Simulation summary

Task: estimate the PBEsol result for MgCdTe2 on InAs at +0% strain, cation first.
Answer: abs(ε_barrier) 5.84 %